Simulation summary

formula & symmetry & theory & result \\
\hline
Cs₂Na₂CeSe₄ & C2/m & r2SCAN+rVV10 & m$_{e}$* (DOS) 33 m_e; effective conduction band density of states (300 K) 4.7e+21 cm⁻³; energy separation between the two lowest conduction bands 0.01 eV; hole effective mass m$_{h}$* 2.4 m_e; m*$_{DOS}$,h 2.5 m_e; hole effective density of states (Nv) at room temperature 9.9e+19 cm⁻³ \\
PbLaO$_{2}$Cl & P2$_{1}$/m & r²SCAN & m$_{e}$* (DOS) 1.3 m_e; effective conduction band density of states (300 K) 3.7e+19 cm⁻³; energy separation between the two lowest conduction bands 0.02 eV; hole effective mass m$_{h}$* 2.0 m_e; m*$_{DOS}$,h 2.0 m_e; hole effective density of states (Nv) at room temperature 6.9e+19 cm⁻³ \\
Rb2FeSe2 & Ibam & r2SCAN+rVV10 & m$_{e}$* (DOS) 6.1 m_e; effective conduction band density of states (300 K) 3.8e+20 cm⁻³; energy difference from the first conduction band to the next with the same spin 0.00 eV; hole effective mass m$_{h}$* 31 m_e; m*$_{DOS}$,h 16 m_e; hole effective density of states (Nv) at room temperature 1.7e+21 cm⁻³ \\
BaInGaF$_{6}$ & P3m1 & r²SCAN & m$_{e}$* (DOS) 1.5 m_e; effective conduction band density of states (300 K) 4.6e+19 cm⁻³; energy separation between the two lowest conduction bands 1.28 eV; hole effective mass m$_{h}$* 2.2 m_e; m*$_{DOS}$,h 3.9 m_e; hole effective density of states (Nv) at room temperature 1.9e+20 cm⁻³ \\
Na$_{2}$MoCl$_{6}$ & R$\bar{3}$ & r2SCAN+U+rVV10 & m$_{e}$* (DOS) 1.5 m_e; effective conduction band density of states (300 K) 4.5e+19 cm⁻³; energy difference from the first conduction band to the next with the same spin 2.72 eV; energy offset to the CBM of the other spin channel 1.26 eV; hole effective mass m$_{h}$* 3.7 m_e; m*$_{DOS}$,h 6.1 m_e \\
LiMgPaS4 & Imma & r²SCAN & m$_{e}$* (DOS) 7.9 m_e; effective conduction band density of states (300 K) 5.5e+20 cm⁻³; energy separation between the two lowest conduction bands 0.04 eV; hole effective mass m$_{h}$* 1.7 m_e; m*$_{DOS}$,h 5.2 m_e; hole effective density of states (Nv) at room temperature 3e+20 cm⁻³ \\
Y$_{4}$MnSe$_{7}$ & Cm & r2SCAN+rVV10 & m$_{e}$* (DOS) 0.75 m_e; effective conduction band density of states (300 K) 1.6e+19 cm⁻³; energy difference from the first conduction band to the next with the same spin 0.41 eV; hole effective mass m$_{h}$* 1.0 m_e; m*$_{DOS}$,h 1.4 m_e; hole effective density of states (Nv) at room temperature 4e+19 cm⁻³ \\
K2MgSnTe4 & I-42m & r2SCAN+rVV10 & m$_{e}$* (DOS) 0.39 m_e; effective conduction band density of states (300 K) 6e+18 cm⁻³; energy separation between the two lowest conduction bands 2.14 eV; hole effective mass m$_{h}$* 0.72 m_e; m*$_{DOS}$,h 2.0 m_e; hole effective density of states (Nv) at room temperature 7.4e+19 cm⁻³ \\
TlAgReCl$_{6}$ & P$\bar{3}$1c & r2SCAN+rVV10 & m$_{e}$* (DOS) 5.8 m_e; effective conduction band density of states (300 K) 3.5e+20 cm⁻³; energy difference from the first conduction band to the next with the same spin 0.00 eV; hole effective mass m$_{h}$* 3.4 m_e; m*$_{DOS}$,h 3.9 m_e; hole effective density of states (Nv) at room temperature 1.9e+20 cm⁻³ \\
RbZn$_{4}$Sb$_{3}$O$_{12}$ & R3 & r²SCAN & m$_{e}$* (DOS) 0.28 m_e; effective conduction band density of states (300 K) 3.8e+18 cm⁻³; energy separation between the two lowest conduction bands 2.89 eV; hole effective mass m$_{h}$* 8.1 m_e; m*$_{DOS}$,h 18 m_e; hole effective density of states (Nv) at room temperature 2e+21 cm⁻³ \\
Sr$_{7}$Pd$_{4}$O$_{15}$ & Pc & r²SCAN & m$_{e}$* (DOS) 6.0 m_e; effective conduction band density of states (300 K) 3.6e+20 cm⁻³; energy separation between the two lowest conduction bands 0.00 eV; hole effective mass m$_{h}$* 7.8 m_e; m*$_{DOS}$,h 8.1 m_e; hole effective density of states (Nv) at room temperature 5.7e+20 cm⁻³ \\
Ra$_{2}$PbSe$_{3}$ & Immm & r2SCAN+rVV10 & m$_{e}$* (DOS) 1.6 m_e; effective conduction band density of states (300 K) 4.9e+19 cm⁻³; energy separation between the two lowest conduction bands 1.52 eV; hole effective mass m$_{h}$* 1.1 m_e; m*$_{DOS}$,h 4.8 m_e; hole effective density of states (Nv) at room temperature 2.7e+20 cm⁻³ \\
BaSrNBr & R3m & r2SCAN+rVV10 & m$_{e}$* (DOS) 1.6 m_e; effective conduction band density of states (300 K) 5e+19 cm⁻³; energy separation between the two lowest conduction bands 1.63 eV; hole effective mass m$_{h}$* 10 m_e; m*$_{DOS}$,h 27 m_e; hole effective density of states (Nv) at room temperature 3.5e+21 cm⁻³ \\
Rb3ErSc2Se6 & C2/m & r2SCAN+rVV10 & m$_{e}$* (DOS) 1.6 m_e; effective conduction band density of states (300 K) 5.2e+19 cm⁻³; energy separation between the two lowest conduction bands 0.23 eV; hole effective mass m$_{h}$* 0.65 m_e; m*$_{DOS}$,h 1.3 m_e; hole effective density of states (Nv) at room temperature 3.9e+19 cm⁻³ \\
Ba6Cu11F34 & P-1 & r²SCAN & m$_{e}$* (DOS) 15 m_e; effective conduction band density of states (300 K) 1.5e+21 cm⁻³; energy difference from the first conduction band to the next with the same spin 0.00 eV; m*$_{DOS}$,h 14 m_e; hole effective density of states (Nv) at room temperature 1.3e+21 cm⁻³; separation of the two highest valence bands in the VBM spin channel 0.08 eV \\
CsNdS$_{2}$ & R$\bar{3}$m & r2SCAN+rVV10 & m$_{e}$* (DOS) 1.2 m_e; effective conduction band density of states (300 K) 3.4e+19 cm⁻³; energy separation between the two lowest conduction bands 2.29 eV; hole effective mass m$_{h}$* 1.0 m_e; m*$_{DOS}$,h 2.0 m_e; hole effective density of states (Nv) at room temperature 7.1e+19 cm⁻³ \\
AgSbS$_{2}$ & P2/c & r²SCAN & m$_{e}$* (DOS) 1.1 m_e; effective conduction band density of states (300 K) 2.7e+19 cm⁻³; energy separation between the two lowest conduction bands 0.00 eV; hole effective mass m$_{h}$* 0.58 m_e; m*$_{DOS}$,h 1.4 m_e; hole effective density of states (Nv) at room temperature 4e+19 cm⁻³ \\
Ra$_{3}$HfSn$_{2}$O$_{9}$ & P$\bar{3}$m1 & r²SCAN & m$_{e}$* (DOS) 0.29 m_e; effective conduction band density of states (300 K) 3.9e+18 cm⁻³; energy separation between the two lowest conduction bands 2.60 eV; hole effective mass m$_{h}$* 2.3 m_e; m*$_{DOS}$,h 9.6 m_e; hole effective density of states (Nv) at room temperature 7.5e+20 cm⁻³ \\
PbTe2 & Pnnm & r2SCAN+rVV10 & m$_{e}$* (DOS) 0.99 m_e; effective conduction band density of states (300 K) 2.5e+19 cm⁻³; energy separation between the two lowest conduction bands 0.00 eV; hole effective mass m$_{h}$* 0.47 m_e; m*$_{DOS}$,h 1.3 m_e; hole effective density of states (Nv) at room temperature 3.7e+19 cm⁻³ \\
RbVO2(HPO4) & Pbca & r²SCAN & m$_{e}$* (DOS) 14 m_e; effective conduction band density of states (300 K) 1.3e+21 cm⁻³; energy separation between the two lowest conduction bands 0.00 eV; hole effective mass m$_{h}$* 12 m_e; m*$_{DOS}$,h 8.6 m_e; hole effective density of states (Nv) at room temperature 6.3e+20 cm⁻³ \\
FrSeO$_{2}$Cl & P2$_{1}$/m & r2SCAN+rVV10 & m$_{e}$* (DOS) 1.9 m_e; effective conduction band density of states (300 K) 6.5e+19 cm⁻³; energy separation between the two lowest conduction bands 0.02 eV; hole effective mass m$_{h}$* 1.2 m_e; m*$_{DOS}$,h 5.1 m_e; hole effective density of states (Nv) at room temperature 2.9e+20 cm⁻³ \\
C$_{12}$H$_{30}$N$_{8}$O$_{6}$Pt & P$\bar{1}$ & r2SCAN+rVV10 & m$_{e}$* (DOS) 4.1 m_e; effective conduction band density of states (300 K) 2.1e+20 cm⁻³; energy separation between the two lowest conduction bands 0.43 eV; hole effective mass m$_{h}$* 4.2 m_e; m*$_{DOS}$,h 7.6 m_e; hole effective density of states (Nv) at room temperature 5.2e+20 cm⁻³ \\
NpH$_{2}$Br$_{8}$ & C2/m & r2SCAN+rVV10 & m$_{e}$* (DOS) 8.4 m_e; effective conduction band density of states (300 K) 6.1e+20 cm⁻³; energy difference from the first conduction band to the next with the same spin 0.00 eV; hole effective mass m$_{h}$* 2.3 m_e; m*$_{DOS}$,h 5.1 m_e; hole effective density of states (Nv) at room temperature 2.9e+20 cm⁻³ \\
TlCrP2S7 & C2 & r²SCAN & m$_{e}$* (DOS) 5.0 m_e; effective conduction band density of states (300 K) 2.8e+20 cm⁻³; energy difference from the first conduction band to the next with the same spin 0.05 eV; hole effective mass m$_{h}$* 3.9 m_e; m*$_{DOS}$,h 2.7 m_e; hole effective density of states (Nv) at room temperature 1.1e+20 cm⁻³ \\